Within RPBE, Ag at the coincidence interface of Cu(111) with C-terminated 3C-SiC(-1-1-1) (one solute atom per 0.72 nm², matched at 13:9 surface cells, rotated by 13.9°, SiC strained by -1.4% and -1.4%) (remark: not checked against measurements; an idealized interface, with no sites tried inside the SiC) is found to have a segregation energy at the preferred site with respect to the substitutional position in bulk Cu (negative = exothermic) of -0.09 eV.
Within r2SCAN on HSE06 geometries, the (Pt_Si + B_Si) complex in silicon (charge 0, spin 1/2, about C3v symmetry, nucleus: B with 3 Si at 2.06 to 2.07 Å and 1 Pt at 2.16 Å, part of the defect and with the most spin) is found to have a nuclear quadrupole coupling constant of ¹¹B of 0.21 MHz and a net spin within the atom's Voronoi cell of 0.247 electrons.
cyclo[C(CH2CH3)(O)CCCHCH]* → CH3CH2C(C)(O)CHCHC* on Rh(211) was studied in harmonic transition-state theory on rev-vdW-DF2 (remark: this method missed its lab check on barriers), where its log10 of the forward rate constant in s⁻¹ at 200 °C equals 8.0, its log10 of the forward rate constant in s⁻¹ at 300 °C equals 8.9, its log10 of the forward rate constant in s⁻¹ at 400 °C equals 9.6 and its log10(k_rev/s⁻¹) at 300 °C equals 3.5.
a substitutional chlorine impurity (Cl_O) in an amorphous oxide of In and Ga in the atomic ratio 3:1 (E_F = E_C, relative to ½Cl2 and ½O2, O site with In neighbors at 2.15, 2.16, 2.17 and 2.21 Å in the pristine host) was studied in r²SCAN (remark: a learned potential made the glass; not checked against measurements; one site in one model; in a larger cell the conduction band may take its electrons), where its E_form, charge state -1 equals 4.25 eV.
The reaction O-H* + HfCp2Cl2 → O-Hf(C5H5)2Cl* + HCl (HfCp2Cl2 = dichlorobis(cyclopentadienyl)hafnium) at a full inhibitor layer of bis(dimethylamino)dimethylsilane (bound by SiMe2(NMe2)2 + H* → SiC4H12N* + C2H7N; 1.7 per nm²) on amorphous HfO2 with 6.7 OH/nm² (1.19 nm² supercell, gas pressure 10 Pa) was studied in transition-state theory on r2SCAN+rVV10 (remark: not checked against measurements; from a constrained structure, not a true saddle; one patch of a glass that a learned potential made; with estimated vibrations), where its log10 of the net turnover frequency in s⁻¹ at 150 °C, neglecting competing reactions equals -12.1, its log10 of the net turnover frequency in s⁻¹ at 250 °C, neglecting competing reactions equals -9.6 and its log10 of the net turnover frequency in s⁻¹ at 350 °C, neglecting competing reactions equals -7.8.
tetragonal P42/nmc Hf0.5Zr0.5O2 with Sn substituting 12.5% of the cations (σ = 0, single SQS configuration, Hf14Zr14Sn4O64) was studied in r2SCAN+rVV10, where its CN_eff(Sn) equals 5.7, its mean bond distance of Sn to its bonded neighbours equals 2.065 Å, its CN_eff(Hf) equals 6.4, its mean bond distance of Hf to its bonded neighbours equals 2.128 Å, its CN_eff(Zr) equals 6.4 and its mean bond distance of Zr to its bonded neighbours equals 2.139 Å.
gaseous SiCl(OMe)3 was studied in PBE0-D3(BJ), where its Si-Cl internuclear separation (center-ligand) equals 2.063 Å, its Si-O internuclear separation (center-ligand) equals 1.613 Å, its IAO net atomic charge on the central silicon atom equals 1.68 e and its Bader charge of the central Si atom equals 3.21 e.
Within GGA-PBEsol, the Si_Al defect in CsCl-type ruthenium aluminide (remark: not checked against measurements) is found to have a triply degenerate eigenvalue of the elastic dipole tensor (> 0 for dilatation of the crystal) of -3.1 eV.